bare (0001) face of Ru, one impact of a neutral 50 eV Ar atom, incident along the normal, on a line that passes 0.77 Å from Ru at the top and 1.30 Å from Ru 2.0 Å below the top, slab at 0 K
functional: RPBE on r²SCAN geometries
remark: not checked against measurements; one trajectory, not a mean
lasting change in total energy on going from the undisturbed target and free incident particle to the relaxed target plus any departed particles at rest: 3.45 eV